Calculated properties

At the DFT-LDA level, B₆AsN₅ (space group #157) (remark: doubtful: it includes the strain energy of another functional's geometry) shows an energy of mixing from BN and BAs in the P63mc structure of 418.1 meV/atom.